r²SCAN gives tin at the coincidence-lattice interface of iridium (111) with the titanium-terminated (111) face of TiN (solute replacing the most compressed Ir atom, one per 1.02 nm², 16:13 surface-cell coincidence, 13.9° rotation, strain on TiN 0.8% and 0.8%) (remark: not checked against measurements; an idealized interface, with no sites tried inside the TiN) an E_seg vs. substitutional solute in bulk Ir (E_seg < 0: segregation favored) of 0.06 eV.

PBEsol predicts that the Si-decorated coherent Ir(111)/Ru(0001) interface (1 solute per 0.77 nm², 1:1 surface unit cell match, twist angle 0°, Ru strain 0.5% and 0.5%) (remark: not checked against measurements; an idealized interface, with no sites tried inside the Ru) has a segregation energy at the most stable site, relative to a substitutional site in bulk Ir (negative = favorable segregation) of 0.01 eV.

r²SCAN predicts that Mg at the Ir(111)/β-Si3N4(0001) coincidence interface (lowest-energy interstitial site, 1 solute per 1.60 nm², 25:3 surface-cell coincidence, twist 30°, Si3N4 strain 3.2% and 3.2%) (remark: not checked against measurements; an idealized interface, with no sites tried inside the Si3N4) has an E_seg vs. substitutional solute in bulk Ir (E_seg < 0: segregation favored) of -1.62 eV.

r²SCAN gives Ge at the Σ5 (210)[001] symmetric tilt grain boundary in fcc Ir (substituting on the most compressed Ir site, one solute atom per 0.83 nm²) (remark: this method missed its lab check) an E_seg vs. substitutional solute in bulk Ir (E_seg < 0: segregation favored) of -0.09 eV.

RPBE gives Mo at the coincidence interface of Ir(111) with O-terminated α-quartz SiO2(0001) (one solute atom per 0.83 nm², matched at 13:4 surface cells, rotated by 13.9°, SiO2 strained by -0.4% and -0.4%) (remark: not checked against measurements; an idealized interface, with no sites tried inside the SiO2; the partner has distorted) a segregation energy at the most stable site, relative to a substitutional site in bulk Ir (negative = favorable segregation) of -1.14 eV.